According to r2SCAN+rVV10, the reaction O-H* + Si(OMe)4 + H2O → O-Si(OMe)3* + MeOH + H2O (first ligand exchange) on hydroxylated α-cristobalite SiO₂(101) (single silanols, 4.9 OH/nm²) (1.63 nm² cell) has an E_HOMO − E_vac of the slab before the reaction step of -8.31 eV, a vacuum-referenced LUMO level of the slab prior to the reaction of -1.60 eV, a post-reaction HOMO level of the slab relative to E_vac (any gaseous by-product removed) of -7.28 eV and an E_LUMO − E_vac of the slab after reaction, with any gaseous byproduct removed of -0.93 eV.